DFT results

r2SCAN+rVV10//rev-vdW-DF2 gives the reaction Ru(CH3)Cp(CO)2* → Ru(CH3)(CO)2* + (Cp)* on Ru(0001) precovered with 1.9 (Cp) per nm² (1.59 nm² cell) (remark: the same calculation in rev-vdW-DF2 missed its lab check on clean surfaces' barriers; only an estimate, as no saddle converged; the clean surface's value is doubtful; it binds differently on the clean surface) a change in transition-state energy from the clean surface, with both energies relative to the gas of -0.33 eV.